r²SCAN+rVV10 gives the reaction O-H* + SiMe3(NMe2) → O-SiMe2(NMe2)* + CH4 (first ligand exchange) on a-SiO2 with 4.1 OH/nm² (1.45 nm² supercell) (remark: one patch of a glass that a learned potential made) a Bader charge of the reacting O atom at the transition state of -1.58 e, a Bader charge of the reacting H atom at the transition state of 0.02 e, a Bader charge of the reacting Si atom at the transition state of 2.90 e and a Bader charge of the reacting C atom at the transition state of -0.15 e.